| crystal | symmetry | system | functional | remark | result |
|---|---|---|---|---|---|
| orthorhombic PdSr2 | Pnma | (001) face, film thickness 4.8 Å | r²SCAN | - | electronic DOS in a window of about ±0.4 eV centered on the Fermi energy 0.730 states/eV per atom |
| orthorhombic CrIrO8Sc2 | Cmmm | chlorine incorporated on the oxygen sublattice (Cl(O)) (next to 1 Cr and 2 Sc), 6.25% Cl-doped | PBEsol | - | electronic DOS in a window of about ±0.4 eV centered on the Fermi energy 0.432 states/eV per atom; DOS spin polarization near EF 1.56 %; total spin moment ms of the cell 4.925 μB; maximum atom-resolved spin moment 1.199 μB |
| cubic trihafnium tetranitride | I-43d | manganese incorporated on the hafnium sublattice (Mn(Hf)), 8.33% Mn-doped | SCAN+rVV10 | doubtful: the moment doesn't fit the electron count, so bands are partly filled on this k-mesh | total spin moment ms of the cell 3.825 μB; maximum atom-resolved spin moment 3.533 μB |
| orthorhombic Ba3CaSr2 | Cmmm | - | SG4 | - | calculated VBM–CBM gap 0.00 eV |